HfTi4N5 (space group I4/m), neutral titanium vacancy (V_{Ti}), vs. pure elements, 30 atoms/cell | MACE-MPA-0 (machine-learned potential) | ΔEf 2.99 eV
strontium disilicide (SrSi2) (space group R-3m), neutral strontium vacancy (V_{Sr}), Si-rich limit, 36-atom supercell | vdW-DF-C09 | ΔEf 1.55 eV
silver gallate (AgGaO2) (space group P3m1), neutral gallium antisite on the silver site (Ga_{Ag}), vs. pure elements, 36 atoms/cell | DFT (r2SCAN) | ΔEf -2.93 eV
Li4Cd2SiGeO8 (space group Pm), neutral cadmium vacancy (V_{Cd}) (site 1 of 2), vs. pure elements, 32 atoms/cell | DFT (PBE) (remark: doubtful: it includes the strain energy of another functional's geometry) | ΔEf 5.01 eV
B2NP (space group R3m), neutral phosphorus vacancy (V_{P}), vs. pure elements, 52 atoms/cell | DFT (PBEsol) | ΔEf 2.02 eV
Si2CGe (space group P-4m2), neutral germanium antisite on the silicon site (Ge_{Si}) (next to 2 C), vs. pure elements, 32 atoms/cell | DFT (PBEsol) | ΔEf 0.41 eV
4H-BaRuO3 (space group P63/mmc), neutral Ru vacancy, 40-atom cell, from the pure elements | DFT (PBEsol) | ΔEf 1.87 eV
ScZnInO4 (space group R3m), neutral indium vacancy (V_{In}), vs. pure elements, 28 atoms/cell | MACE-MPA-0 (machine-learned potential) | ΔEf 7.30 eV
ScCdInO4 (space group R3m), neutral Sc-on-Cd antisite, 49-atom cell, from the pure elements | RPBE (remark: doubtful: it includes the strain energy of another functional's geometry) | ΔEf -5.36 eV
lithium fluoride (LiF) (space group Fm-3m), neutral lithium self-interstitial (Li_{i}), Li-rich limit, 54-atom supercell | DFT (LDA) (remark: doubtful: it includes the strain energy of another functional's geometry) | ΔEf 4.76 eV
InGa4AlN6 (space group P3m1), neutral gallium self-interstitial (Ga_{i}), vs. pure elements, 36 atoms/cell | MACE-MPA-0 (machine-learned potential) | ΔEf 4.86 eV
HfZr2TiO8 (space group I-4), neutral Zr vacancy (4-fold site), 24-atom cell, from the pure elements | DFT (LDA) (remark: doubtful: it includes the strain energy of another functional's geometry) | ΔEf 17.37 eV